Computed values

At the r²SCAN level, Hf3ZrSe8 [C2/m] shows a crystallographic density Dx of 6.862 g/cm3, an average nearest-neighbour interatomic distance of 2.633 Å, a unit-cell parameter a of 12.05 Å, a b of 7.644 Å, a lattice parameter c of 6.610 Å and a conventional-cell β of 90.02 degrees.